{"formula": "orthorhombic BaSi2", "xc": "HSE06", "calculated max. energy gap near EF [eV]": 1.261, "calculated HOMO-LUMO energy gap ΔEHL [eV]": 1.261, "measured": "band gap 1.3 eV (orthorhombic, BaSi2 type, 300 K, indirect; one of two listed values)"}